Calculated properties

NbW intermetallic [Cmmm, #65], (010)-oriented surface, slab thickness = 9.0 Å / r²SCAN / electron work function 4.70 eV
cobalt distannide(101) surface [I4/mcm, #140], slab thickness = 6.1 Å / r²SCAN / electron work function 4.36 eV
ordered Hf0.25Zr0.75(11-20) surface [P-6m2, #187], slab thickness = 6.4 Å / r²SCAN / electron work function 3.24 eV
pseudobrookite-type trititanium pentoxide(001) surface, slab thickness = 9.7 Å / PBE / electron work function 2.92 eV
lanthanum scandium hydride (LaScH4) [R-3m, #166], (11-20)-oriented surface, slab thickness = 3.7 Å / PBE / electron work function 2.22 eV
cupric oxide(101) surface [P42/mmc, #131], slab thickness = 15.1 Å / PBEsol / electron work function 5.42 eV [experimental value: CuO (C2/c): work function = 5.34 eV (photoemission)]
tungsten titanium oxide (WTiO4) [P21/c, #14], (001)-oriented surface, slab thickness = 7.5 Å / r²SCAN / electron work function 4.24 eV
nickel monosilicide(001) surface [Pmmn, #59], slab thickness = 18.7 Å / PBEsol / electron work function 4.60 eV [experimental value: NiSi (Pnma): work function = 4.84 eV]
LiAg intermetallic [R-3m, #166], (10-10)-oriented surface, slab thickness = 4.2 Å / PBE / electron work function 3.60 eV
hafnium zirconium niobium nitride (HfZr2NbN4) [P-6m2, #187], (11-20)-oriented surface, slab thickness = 4.6 Å / PBE / electron work function 3.03 eV
Al2CS(11-20) surface [R3m, #160], slab thickness = 3.4 Å / LDA / electron work function 4.55 eV
hafnium tantalum niobium carbide (HfTaNbC3) [Imm2, #44], (010)-oriented surface, slab thickness = 11.2 Å / r²SCAN+D3(BJ) / electron work function 3.34 eV
NbWS2Se2 [Cm], sheet, 2 layers / PBE+D3(BJ) (remark: doubtful) / electron work function 5.38 eV
Ge4H, sheet, with Cl for the outermost H / PBE / electron work function 5.90 eV
CdO [Fm-3m], (001) surface, 16.7 Å film / PBE / electron work function 4.99 eV
fluorite-type cobalt disilicide(111) surface [Fm-3m, #225], slab thickness = 9.2 Å / PBEsol / electron work function 5.22 eV [experimental value: CoSi2 (Fm-3m): work function = 4.4 eV]
α-WB [I41/amd], (110) surface, 5.6 Å film / PBE / electron work function 4.74 eV
HgPb2Sn [Cm], (010) surface, 3.4 Å film / PBE / electron work function 3.97 eV
fcc copper(111) surface, slab thickness = 12.6 Å / PBEsol+D3 / electron work function 4.56 eV [experimental value: work function = 4.94 eV (fcc, single crystal, (111) face, photoemission)]
titanium niobium carbide (TiNbC2) [P4/mmm, #123], (110)-oriented surface, slab thickness = 4.4 Å / r²SCAN / electron work function 3.55 eV
PtNiCu2 [C2/m], (010) surface, 6.6 Å film / PBEsol / electron work function 4.75 eV
titanium iridium nickel silicide (Ti2IrNiSi2) [Pmn21, #31], (100)-oriented surface, slab thickness = 3.7 Å / LDA / electron work function 4.76 eV
tantalum molybdenum sulfide (TaMoS4) [Pmmn, #59], freestanding sheet, 2 ML / r²SCAN+rVV10 / electron work function 6.14 eV
rock salt titanium nitride(110) surface [Fm-3m, #225], slab thickness = 5.9 Å / revPBE / electron work function 2.83 eV [experimental value: TiN (Fm-3m): work function = 4.7 eV]